PtNi3Si4 in Pm / PW91 / density of states within about 0.4 eV of the Fermi level: 0.272 states/eV per atom
HfZrAlN3 in P3m1 / BLYP / density of states within about 0.4 eV of the Fermi level: 0.174 states/eV per atom
Ba3Mn2Se8 in R-3m / PBEsol / density of states within about 0.4 eV of the Fermi level: 0.443 states/eV per atom / spin polarisation near the Fermi level: 81.24 % / largest spin moment on one atom: 1.943 μB
Si6C5Ge in Cm / PBE (remark: doubtful) / density of states within about 0.4 eV of the Fermi level: 0.103 states/eV per atom
Hf3ReS4Se4 in P3m1, at 4 GPa / r²SCAN / density of states within about 0.4 eV of the Fermi level: 0.284 states/eV per atom / largest spin moment on one atom: 0.001 μB
orthorhombic FeSe in Cmme, -0.75% biaxial strain in the (001) plane / LDA / density of states within about 0.4 eV of the Fermi level: 0.730 states/eV per atom / largest spin moment on one atom: 1.553 μB
HfTi3Si4 in Pm, Pm order with 40% unlike pairs / r²SCAN+rVV10 / density of states within about 0.4 eV of the Fermi level: 0.337 states/eV per atom
RhCu in Pmmn / PBE / density of states within about 0.4 eV of the Fermi level: 1.084 states/eV per atom / energy relative to the P-6m2 order: -31.07 meV/atom
RuCo3Si8 in R-3m, at 6 GPa / r²SCAN / density of states within about 0.4 eV of the Fermi level: 0.308 states/eV per atom
tricobalt tetrasulfide in Fd-3m, -1.5% (110) biaxial strain / PBE / density of states within about 0.4 eV of the Fermi level: 0.645 states/eV per atom / energy relative to the unstrained cell: 4.126 meV/atom / mean in-plane stress, positive in tension: -3.039 GPa
Ti3VO8 in C222, -3% uniaxial strain along [100] / PBEsol+U (remark: doubtful) / density of states within about 0.4 eV of the Fermi level: 0.192 states/eV per atom / spin polarisation near the Fermi level: 99.96 %
WMoIrO9 in P4mm, at 3 GPa / PBE (remark: doubtful: the average over energy may be far from the value at the Fermi level itself, and can even change the other way) / density of states within about 0.4 eV of the Fermi level: 0.285 states/eV per atom
ordered Hf0.2Zr0.8S2 in R-3m / PBE / density of states within about 0.4 eV of the Fermi level: 0.227 states/eV per atom
VHf2IrO8 in Imm2, at 10 GPa / PBEsol / density of states within about 0.4 eV of the Fermi level: 0.209 states/eV per atom
Hf3NbO8 in Amm2 / WC (remark: doubtful) / density of states within about 0.4 eV of the Fermi level: 0.315 states/eV per atom
TaMo3S8 in Pmm2, under uniaxial strain of -2.4% in the [001] direction / PBE+D3(BJ) / density of states within about 0.4 eV of the Fermi level: 0.236 states/eV per atom / energy relative to the unstrained cell: 7.199 meV/atom / uniaxial stress, positive in tension: -5.347 GPa
Ti2Nb3CrN6 in P3m1, +2% uniaxial deformation along [11-20], cell otherwise fixed / PBEsol / density of states within about 0.4 eV of the Fermi level: 0.442 states/eV per atom / spin polarisation near the Fermi level: -0.79 % / largest spin moment on one atom: 2.236 μB / energy relative to the unstrained cell: 6.069 meV/atom / uniaxial stress, positive in tension: 10.00 GPa
TiHf2NbO8 in Cmm2 / optB88-vdW / density of states within about 0.4 eV of the Fermi level: 0.402 states/eV per atom / spin polarisation near the Fermi level: 50.69 % / largest spin moment on one atom: 0.430 μB
Pb6C5Ge in R3 / LDA / density of states within about 0.4 eV of the Fermi level: 0.079 states/eV per atom
HfTa2Mo3C6 in Pm, +3.6% [001]/[010] shear strain / PBEsol / density of states within about 0.4 eV of the Fermi level: 0.391 states/eV per atom / energy relative to the unstrained cell: 8.522 meV/atom / shear stress: 7.144 GPa
NbWRu2O8 in P2/m, -0.8% biaxial strain in the (100) plane / PBE / density of states within about 0.4 eV of the Fermi level: 0.561 states/eV per atom / energy relative to the unstrained cell: 0.534 meV/atom / mean in-plane stress, positive in tension: -1.358 GPa
HfZr2GeS8 in Pmm2 / PBE / density of states within about 0.4 eV of the Fermi level: 0.350 states/eV per atom
ordered CrW0.5Mo0.5N2 in P3m1, -2.4% (0001) biaxial strain / PBE (remark: doubtful) / density of states within about 0.4 eV of the Fermi level: 0.564 states/eV per atom
Mn3Ni9Ga4 in P4/mmm / PBE / density of states within about 0.4 eV of the Fermi level: 0.605 states/eV per atom / spin polarisation near the Fermi level: -18.42 % / largest spin moment on one atom: 3.383 μB
ordered NiGe0.375Si0.625 in Cm / PBE / density of states within about 0.4 eV of the Fermi level: 0.286 states/eV per atom
ordered W0.75Mo0.25Si2 in C2/m, +3% biaxial strain parallel to (010), zero out-of-plane strain / PBEsol / density of states within about 0.4 eV of the Fermi level: 0.161 states/eV per atom / energy relative to the unstrained cell: 41.86 meV/atom / mean in-plane stress, positive in tension: 15.51 GPa
CeNi5 in P6/mmm, at 12 GPa, initial structure Imm2 / PBEsol / density of states within about 0.4 eV of the Fermi level: 1.177 states/eV per atom / spin polarisation near the Fermi level: -13.31 % / largest spin moment on one atom: 0.199 μB / enthalpy relative to the P6/mmm structure: -0.020 meV/atom
hP12-tungsten diboride in P63/mmc / PBE / density of states within about 0.4 eV of the Fermi level: 0.282 states/eV per atom
WTi3S3Se5 in Pm, +2.25% (001) biaxial strain / optB86b-vdW / density of states within about 0.4 eV of the Fermi level: 0.565 states/eV per atom
MoMnN in P2/c / r²SCAN / density of states within about 0.4 eV of the Fermi level: 0.598 states/eV per atom / spin polarisation near the Fermi level: 3.46 % / largest spin moment on one atom: 3.000 μB
ScZnSi in P-6m2, at the lattice parameters of ScAuSi / r²SCAN / density of states within about 0.4 eV of the Fermi level: 0.453 states/eV per atom
NbRu3O8 in Cmmm / WC / density of states within about 0.4 eV of the Fermi level: 0.542 states/eV per atom